DFT results

monoclinic CuGe2As3 (Cc), Si replacing Ge (Si_Ge) (site 1 of 2), 1 in 12
functional: TM
remark: doubtful: it includes the strain energy of another functional's geometry
substitution energy: -0.07 eV